Computed values

When Rb3(B12H12)Cl [R-3m] is calculated with r2SCAN shifted to the HSE06 gap, the onset of direct absorption at 1 per μm is 6.56 eV, the theoretical onset above band gap is 0.14 eV, the onset of direct absorption at 10 per μm is 7.39 eV, the direct absorption at 589 nm is 0.00 per μm and the efficiency of an ideal solar cell 0.5 μm thick by direct absorption is 0.0 %.
When NdCoGe3 [I4mm] is calculated with DFT (r2SCAN), the energy of formation is -0.52 eV/atom.
When BaNi2Al5 [Immm] is calculated with DFT (r2SCAN), the reflectance (450 nm) is 46 %, the reflectance (550 nm) is 50 %, the reflectance (633 nm) is 48 % and the reflectance (650 nm) is 50 %.
When Ru-99 Mossbauer data on RuIrGaAl [F-43m] is calculated with DFT (r2SCAN), the isomer shift against Ru metal (Ru) is -0.58 mm/s and the quadrupole coupling (Ru) is 0.00 mm/s.
When TlFeUSe3 [Cmcm] is calculated with hybrid DFT (HSE06), the theoretical gap of one spin is 2.96 eV.
When C12H11NO7 [P-1] is calculated with r2SCAN+rVV10 shifted to the HSE06 gap, the refractive index at long wavelengths is 1.73, the electronic permittivity is 2.98, the refractive index at 589 nm is 1.78, the birefringence at long wavelengths is 0.294, the birefringence at 589 nm is 0.372 and the Abbe number is 17.
We ran DFT (r2SCAN) on Zr3PtC [Cmcm] and found that its states at the Fermi level is 0.52 per eV per atom.
We ran DFT (r2SCAN) on Ti2Co3Ir3 [Pmmm] and found that its nearest neighbours (Co–Ir) is 2.61 Å, its nearest neighbours (Ti–Co) is 2.62 Å and its nearest neighbours (Ti–Ir) is 2.62 Å.
When ScHf2Zn3 [P4/mmm] is calculated with DFT (r2SCAN) (remark: metallic, and in good metals electrons carry most of the heat), the bulk over shear modulus is 2.20, the longitudinal sound speed is 4.34 km/s, the transverse sound speed is 2.31 km/s, the mean sound speed is 2.58 km/s, the Debye temperature is 294 K and the minimum lattice thermal conductivity is 0.73 W/(m K).
When BaCaAsF [P4/nmm] is calculated with r2SCAN+rVV10, the hole mass (in the ab plane) is 3.1 m_e.
When Mn5CrO8 [C2/m] is calculated with hybrid DFT (HSE06), the theoretical band gap is 2.52 eV.
We ran DFT (r2SCAN) on MgRh4Si6 [I-42m] and found that its permittivity at 633 nm (ε1) is 10 and its permittivity at 633 nm (ε2) is 12.
When YCl3·6H2O [P2/c] is calculated with r2SCAN+rVV10, the hole mass (at 22° from [101]) is 8.4 m_e, the hole mass (along b) is 14 m_e and the hole mass (at 7° from [10−1]) is 22 m_e.
When NiPS [P21/c] is calculated with DFT (r2SCAN), the wavelength (dip in reflectance) is 400 nm and the reflectance (dip in reflectance) is 41 %.
We ran DFT (r2SCAN) on Sc2RuGa [P4/mmm] and found that its electrons per atom (filled shells, Sc 3d) is 1.8, its band centre from the Fermi level (filled shells, Sc 3d) is -1.94 eV, its electrons per atom (filled shells, Ru 4d) is 7.5, its band centre from the Fermi level (filled shells, Ru 4d) is -2.09 eV, its electrons per atom (filled shells, Ga 4s) is 1.2 and its band centre from the Fermi level (filled shells, Ga 4s) is -6.52 eV.
When RbTlCa2F6 [Fm-3m] is calculated with DFT (r2SCAN), the electron density of states mass is 2.2 m_e, the effective density of conduction states at 300 K is 8.4e+19 per cm³, the distance to the next conduction band is 0.81 eV, the hole mass is 2.1 m_e, the hole density of states mass is 9.1 m_e and the effective density of valence states at 300 K is 6.9e+20 per cm³.
We ran DFT (r2SCAN) on La2PdPtSi4 [Amm2] and found that its mean Bader charge (La) is 1.54 e, its mean Bader charge (Pd) is -1.18 e, its mean Bader charge (Pt) is -1.88 e and its mean Bader charge (Si) is -0.01 e.
We ran DFT (r2SCAN) on Ba2Co2P2N [C2/m] (remark: With all its spins parallel, the crystal lies 37 meV per spin above this order in r2SCAN, which is far less than in the model. So its spins don't follow the model, and none of these values can be relied on) and found that its Curie Weiss temperature is -729 K.
When La2RuAg [P2/m] is calculated with DFT (r2SCAN), the elastic constant (C11) is 82.7 GPa, the elastic constant (C12) is 36.6 GPa, the elastic constant (C13) is 42.1 GPa, the elastic constant (C22) is 102 GPa, the elastic constant (C23) is 60.8 GPa and the elastic constant (C33) is 86.9 GPa.
We ran DFT (r2SCAN) on Ca2LaS3 [P-3m1] and found that its bulk modulus is 68 GPa.
We ran DFT (r2SCAN) on Ca2PtGa3 [Cm] and found that its states at the Fermi level is 0.31 per eV per atom.
We ran DFT (r2SCAN) on VO2F [Cc] and found that its bulk over shear modulus is 0.69, its longitudinal sound speed is 4.97 km/s, its transverse sound speed is 3.50 km/s, its mean sound speed is 3.80 km/s, its Debye temperature is 491 K and its minimum lattice thermal conductivity is 1.3 W/(m K).
We ran DFT (r2SCAN) on FeCoCuGe2 [Pmma] and found that its net moment is 0.00 μB/atom.
We ran DFT (r2SCAN) on W8Mn [I4/mmm] and found that its elastic constant (C11) is 455 GPa, its elastic constant (C12) is 190 GPa, its elastic constant (C13) is 194 GPa, its elastic constant (C33) is 480 GPa, its elastic constant (C44) is 130 GPa and its elastic constant (C66) is 128 GPa.
When SbF3 (antimony trifluoride) [Ama2] is calculated with r2SCAN+rVV10 shifted to the HSE06 gap, the onset of direct absorption at 1 per μm is 6.35 eV, the theoretical onset above band gap is 0.50 eV, the onset of direct absorption at 10 per μm is 6.36 eV, the direct absorption at 589 nm is 0.00 per μm and the efficiency of an ideal solar cell 0.5 μm thick by direct absorption is 0.0 %.
When CoMnAlO4 [P4122] is calculated with r2SCAN+U shifted to the HSE06 gap, the refractive index at long wavelengths is 2.03, the electronic permittivity is 4.11, the refractive index at 589 nm is 2.16, the birefringence at long wavelengths is 0.193, the birefringence at 589 nm is 0.266 and the onset of direct absorption at 1 per μm is 2.19 eV.
When Fr3TeSe [P-6] is calculated with r2SCAN+rVV10, the field gradient Vzz (Se) is 60.8 ×10²¹ V/m² and the field gradient's asymmetry (Se) is 0.00.
When C14H16N2O3 [P-1] is calculated with r2SCAN+rVV10, the energy above hull is 222 meV/atom, the cohesive energy is 4.85 eV/atom and the density is 1.43 g/cm³.
We ran DFT (r2SCAN) on In2WO6 [Pnnm] and found that its electrons per atom (filled shells, O 2p) is 4.9 and its band centre from the valence band top (filled shells, O 2p) is -2.05 eV.
We ran DFT (r2SCAN) on NiIr3 [I4/mmm] and found that its states at the Fermi level per eV per atom of its element (Ni 3d) is 0.75 and its states at the Fermi level per eV per atom of its element (Ir 5d) is 0.84.
When Ag7Ga2Al2 [Imm2] is calculated with DFT (r2SCAN), the interband ε2 (3 eV) is 12 and the interband ε2 (5 eV) is 3.4.
When Tl2SnCl2F4 [C2/m] is calculated with r2SCAN+rVV10, the electron mass (at 3° from [10−1]) is 0.47 m_e, the electron mass (along b) is 0.98 m_e and the electron mass (at 21° from the normal to the ab plane) is 1.4 m_e.